Simulation summary

r2SCAN+rVV10 gives CaS(100) deposited on BaSnO₃(100), fit 3 an interfacial work of separation of 0.893 J m-2, a shortest nearest-neighbor distance across the interface of 2.34 angstrom and an interface dipole (ID) of -0.496 eV. r2SCAN+rVV10 predicts that CdO(100) deposited on ScAlN₂(010) [wurtzite (10-10)] has an interfacial work of separation of 1.74 J m-2, a shortest nearest-neighbor distance across the interface of 2.15 angstrom and an interface dipole (ID) of 0.294 eV. r2SCAN+rVV10 gives CoSi₂(110) deposited on TmTl(110) an interfacial work of separation of 3.05 J m-2, a shortest nearest-neighbor distance across the interface of 2.84 angstrom and an interfacial contact potential of 1.21 eV. r2SCAN+rVV10 gives CaWO₄(001) deposited on Cu₂ZnGeS₄(001) an interfacial work of separation of 0.643 J m-2, a shortest nearest-neighbor distance across the interface of 2.21 angstrom and an interface dipole (ID) of -0.428 eV. r2SCAN+rVV10 predicts that PbTe(100) deposited on Cd₂GeAs₄(001) has an interfacial work of separation of 0.376 J m-2, a shortest nearest-neighbor distance across the interface of 3.01 angstrom and an interface dipole (ID) of -0.422 eV. r2SCAN+rVV10 gives Au(100) deposited on NaInSe₂(101̄4) (remark: this method failed a lab check: work of separation) an interfacial work of separation of 0.895 J m-2. r2SCAN+rVV10 with HSE06 band edges predicts that a Ca(110)/hexagonal GaN(112̄0) stack (remark: this method failed a lab check: a barrier's change between two metals on one substrate) has a φ_Bn of 0.991 eV and a φ_Bp of 2.21 eV. r2SCAN+rVV10 predicts that P63/mmc Mg(0001) on P42/mnm MoO2(100), fit 2 has an interfacial work of separation of 2.18 J m-2, a shortest nearest-neighbor distance across the interface of 2.02 angstrom and an interfacial contact potential of -2.38 eV.